Calculated properties

We ran r2SCAN+rVV10 on Ir2BaSb2 (space group C2/c, no. 15) and found that its formation energy is -0.57 eV/atom.